We ran r2SCAN meta-GGA on the (0001) face of Zr2GaC in R-3m, No. 166 (Zr termination above C) and found that its work function is 4.5 eV.
We ran r2SCAN+rVV10 on the (001) face of Eu3Al2As4 in C2/c, No. 15 (Eu termination above Al) and found that its work function is 2.4 eV.